Computed values

Formula & Space group & Case & Theory & Surface energy [J m⁻²] & experiment \\
\hline
FeBF5 & C2/c & (001) slab, outermost layer half a plane of Fe, subsurface F & r2SCAN+U & 0.39 & - \\
AlVO4 (aluminum orthovanadate) & C2/m & (100) slab, outermost layer O, subsurface V & r2SCAN meta-GGA & 0.87 & - \\
ZnSr2BaO4 & Cmcm & (001) slab, outermost layer half a plane of BaZnO, subsurface O & r2SCAN meta-GGA & 0.99 & - \\
Sn5Se6 & C2/m & (001) surface, ending in half a plane of Sn over Se & r2SCAN+rVV10 & 0.33 & - \\
Au (gold) & Im-3m & (100) slab, outermost layer Au, subsurface Au & r2SCAN meta-GGA & 1.14 & Au (Fm-3m): mean surface energy 1.4 J/m² (solid-vapor) \\
Ru2LaBa3O9 & P63/mmc & (0001) slab, outermost layer half a plane of La, subsurface 3 O & r2SCAN meta-GGA & 1.11 & - \\
orthorhombic strontium metaplumbate & - & (001) slab, outermost layer 2 O, subsurface O & r2SCAN meta-GGA & 1.02 & - \\
PtRhMg2 & Fm-3m & (111) slab, outermost layer half a plane of Pt, subsurface Mg & r2SCAN meta-GGA & 2.00 & - \\
chalcopyrite CuAlS2 & I-42d & (110) surface, ending in CuAlS2 over CuAlS2 & r2SCAN meta-GGA & 0.64 & - \\
FeMgCuLaO6 & Pc & (010) slab, outermost layer O, subsurface O and La & r2SCAN meta-GGA & 1.22 & - \\
GaZr3Hf3Sb2 & P-62m & (10-10) slab, outermost layer Zr, subsurface Sb & r2SCAN meta-GGA & 1.76 & - \\
MoHf3C4 & R-3m & (01-12) slab, outermost layer half a plane of C, subsurface half a plane of Hf, half a plane of C and HfMo & r2SCAN meta-GGA & 2.66 & - \\